Computed values

Within r2SCAN, Y2CoNi4Si3 in P-4m2 (P = 6 GPa) is found to have a net magnetization of 0.24 μB/atom. Within SOGGA, Sc6Ru3Pd2 in Immm is found to have a ΔH_f of -0.57 eV/atom.